DFT results

sublimation Ce2(OtBu)8(s) → Ce2(OtBu)8(g), molecular crystal in the P21/c structure, primitive cell of 2 formula units; rev-vdW-DF2 (remark: this method missed its lab check on differences between like compounds); zero-point energy change on sublimation: -2.1 kJ mol⁻¹